First-principles data

hexagonal CsLiSe (space group No. 187) by r2SCAN → mean atomic volume 31.0 Å³/atom
cubic CsBH₄ (space group No. 216) by r2SCAN → mean atomic volume 16.4 Å³/atom
HfZrSiP (space group R3m) by PET-OMat-S (machine-learned potential) → bulk elastic modulus 123 GPa
tetragonal AuAg₂Zn (space group No. 123) by r2SCAN → mean atomic volume 16.5 Å³/atom